DFT results

According to r²SCAN-D4//ωB97X-D3(BJ), the gas-phase ion-pair formation e⁻ + Zr(NMe2) → Zr⁺ + NMe2⁻ + e⁻ (remark: not checked against measurements; a ground state's spin is unsure; an atom's spin-orbit lowering may be too small) has a thermochemical threshold Eth(0 K) of 9.37 eV. At the PBE0-D3(BJ)//ωB97X-D3(BJ) level, the gas-phase dissociative ionization e⁻ + MoO(OH)2 → MoO(OH)⁺ + OH + 2 e⁻ (remark: not checked against measurements; a ground state's spin is unsure) shows a thermochemical threshold Eth(0 K) of 12.26 eV. At the CCSD(T)//ωB97X-D3(BJ) level, dissociative electron ionisation of an isolated HOCl molecule giving neutral OH, Cl⁺ and 2 outgoing electrons (remark: not checked against measurements) shows a thermochemical threshold Eth(0 K) of 15.20 eV. At the B2GP-PLYP-D3(BJ)//ωB97X-D3(BJ) level, the gas-phase ion-pair formation e⁻ + EtSH → CH3CH2S⁺ (rearranged) + H⁻ + e⁻ (parent molecule: ethanethiol) (remark: not checked against measurements) shows a thermochemical threshold Eth(0 K) of 10.24 eV.